Simulation summary

We ran PBEsol ΔSCF on r2SCAN+rVV10 geometries on a Sn atom (in C6H18N3Sn; bonded to 3 N, and to Ge of the surface) of reacted Sn(NMe2)4 (split into C6H18N3Sn (on Ge and Si) and C2H6N (on Si)) on clean, dimerized Si0.5Ge0.5(100) with p(2x2) dimer buckling (coverage 0.82 per nm²) (remark: not checked against measurements; one random arrangement of the alloy; other products may be lower) and found that its core-level Sn 3d5/2 binding-energy shift (relative to Sn bonded to 4 N in gaseous Sn(NMe2)4) is -0.30 eV.
When a Sn atom (bonded to 4 N) of intact adsorbed Sn(NMe2)4 on Si(100)-(2×1):F with F–Si–Si–F dimers (coverage 0.85 per nm²) is calculated with HSE06 ΔSCF on r2SCAN+rVV10 geometries (remark: not checked against measurements; at best metastable, as a reacted form is lower; less sure, as electrons probably drifted into a level that the hole pulls down), the core-level Sn 3d5/2 binding-energy shift (relative to Sn bonded to 4 N in gaseous Sn(NMe2)4) is 1.41 eV.
When a surface Sn atom (bonded to 5 O, and to F of the adsorbate; 1.5 Å below the adsorbate-free surface's top heavy atom) beside reacted MoF6 (split into F5Mo (on O and Sn) and F (on Sn)) on clean rutile SnO2(110) (coverage 0.78 per nm²) is calculated with HSE06 ΔSCF on r2SCAN+rVV10 geometries (remark: its lab check passed, but had no case like this; other products may be lower; less sure, as electrons probably drifted into a level that the hole pulls down), the core-level Sn 3d5/2 binding-energy shift (relative to the substrate's own line) is 0.70 eV.